Simulation summary

α-cristobalite SiO2(101) surface with 4.9 single silanol groups per nm², band of the O-H stretch of hydrogen-bonded OH bonded to Si (the higher in wavenumber of 2 such; one mode per cell) at the reacting site after the step O-H* + SiMe3(OMe) → O-SiMe2(OMe)* + CH4, cell covering 1.6 square nanometres; r2SCAN+rVV10 (remark: such values missed their lab check in r2SCAN+rVV10; the product may have lower forms); harmonic frequency 3559 cm-1; ω_harm (D in place of H) 2595 cm-1
pristine (110) facet of Cu, ordered monolayer of the carboxylic acid C9H18O2 (R-COOH → RCOO* + ½ H2, R = octyl), 2-molecule cell, 4.46 molecules/nm²; rev-vdW-DF2 (remark: not checked against measurements; a thicker slab binds a little more weakly); average reaction energy per adsorbate (uncoated surface and gas as reference, negative = favourable) -1.75 eV; reaction energy per unit area relative to the uncoated surface and gas-phase molecules (negative = favorable) -7.8 eV/nm²
the reaction Sc(MeCp)2* + H* → Sc(MeCp)* + MeCpH* on Sc/Si-terminated ScSi(010) (axes c < a < b), MeCpH: 1-methylcyclopentadiene; RPBE//rev-vdW-DF2 (remark: this method puts whole depositions too far uphill); ΔE of reaction with adsorbates at infinite separation 1.78 eV
clean TiN(100) after replacing N with 3 F at 1.4 nm⁻², recoil ejection of TiF from the surface, 8.397 eV recoil of TiF as a whole along the outward surface normal, with 4 Ti-N and 1 Ti-F bonds to the surface and Ti 1.79 Å below the highest atom, 0.71 nm² cell, 0 K, single trajectory; r2SCAN molecular dynamics; Δz of TiF at 10.41 fs 0.50 Å; Δz of TiF at 22.28 fs 1.04 Å; Δz of TiF at 35.51 fs 1.55 Å; Δz of TiF at 50.51 fs 2.02 Å; Δz of TiF at 70.16 fs 2.53 Å; Δz of TiF at 92.61 fs 3.00 Å
Ru(0001), with a quarter layer of O in hcp hollows (2×2), band of the antisymmetric deformation of CH3 bonded to N (the lower in wavenumber of 2 such; one mode per cell) at the reacting site after the step Hf(NMe2)4 → Hf(NMe2)3* + NMe2*, 1.0 nm² cell; r2SCAN+rVV10 (remark: such values missed their lab check in r2SCAN+rVV10; the product may have lower forms); harmonic frequency 1357 cm-1; ω_harm (D in place of H) 978 cm-1
amorphous Ga-Zn oxide (Ga:Zn = 1:1), O atom (bonded to 3 Ga and 1 Zn; to 2 Ga and 1 Zn without the defect; 2.54 Å from the defect) at an O vacancy with one H 2.8 Å away (charge -1; as H on metal; the missing O was bonded to 2 Ga and 1 Zn; the metals nearest to the vacant site are Ga at 1.5 Å, Zn at 1.9 Å, Ga at 2.1 Å, Zn at 3.3 Å and Ga at 3.4 Å); DFT (r2SCAN) (remark: not checked against measurements; a learned potential made the glass; metals trap two of the electrons; without the cell's charged background, about 0.2 eV higher per unit of positive charge; with the core hole its sign may differ); O 1s BE shift (initial state only) vs. mean O BE of the defect-free film -0.18 eV; defect-induced initial-state shift in the O 1s binding energy of the same atom -0.73 eV
decomposition of surface-bound SiH2I2 to surface-bound SiH2I and I on Si-terminated CoSi2(111) bearing a Cp precoverage of 4.0 per nm², 1.49 nm² of surface per periodic cell; r2SCAN+rVV10//rev-vdW-DF2 (remark: the same calculation in rev-vdW-DF2 missed its lab check on clean surfaces' barriers; the layer has a lower arrangement that the search missed; a lower path may have been missed; no saddle, and the path may rise further); activation energy along the proposed path, from the adsorbed reactant 1.35 eV; barrier along the proposed path, relative to the gas-phase reactant 0.77 eV
H-terminated Ge(100)-(2×1) with one H per dimer atom, reaction Ge-H* + BCl3 → Ge-Cl* + BHCl2 (ligand's swap with surface hydrogen), cell cross-section 1.28 nm² parallel to the surface; rev-vdW-DF2//r2SCAN+rVV10 (remark: not checked against measurements); ΔE‡ (from the adsorbed state) 0.38 eV; saddle-point energy relative to the separated reactants 0.09 eV; reverse activation barrier measured from the adsorbed final state 0.44 eV; effective energy barrier including the desorption step (largest climb from any state to any later state) 0.38 eV
gallium phosphide (GaP), substitutional H impurity at the P site (H_P), neutral charge state, relaxed off-site H, interstitial-vacancy-like configuration; PBEsol (partly with r2SCAN force constants) + T-matrix (remark: not checked against measurements); lowest-lying phonon scattering resonance frequency, phase-shift derived, sharp or broad 2.0 THz
Al-vacancy defect near the interface of pseudomorphically strained Al0.5Ga0.5N on GaN(0001), 4.1 Å deep on the Al0.5Ga0.5N side of interface 1 with Ga-polar (0001) GaN, 4 N neighbours; hybrid DFT (HSE06) (remark: one site in one model; the defect moves or rebonds away from this site; not converged with the cell's size; this method missed its lab check); thermodynamic charge-state transition energy (+3/0) from the valence band top of Al0.5Ga0.5N 1.13 eV; depth of the (+3/0) level below the Al0.5Ga0.5N conduction band minimum 3.01 eV
β-silicon nitride, substitutional Tc impurity at the Si site (Tc_Si), M_tot = 2 μ_B at q = -5, M_tot = 1 μ_B at q = -6; hybrid DFT (HSE06) (remark: an unsure charge correction; such barriers missed their lab check, and real ones can be far lower); classical electron capture barrier at charge -5 from the configuration coordinate diagram 0.11 eV; electron capture barrier from Marcus theory (initial charge state -5) 0.11 eV
ruthenium aluminide (RuAl) [Pm-3m], atomic oxygen adsorbed on the (110) surface, unreconstructed, with the step along [1-11], on the vicinal (5 4 -1) surface with terraces 10.9 Å wide, one O per 10.3 Å of step, with O at the step, bonded to 1 Al of the step's edge, 1 Ru of the step's edge and 1 Ru of the step's foot; DFT (PBEsol); Δz above the unrelaxed step-edge atoms 0.18 Å; lateral offset from the unrelaxed step edge toward the lower terrace 1.13 Å; closest O-Al contact 1.79 Å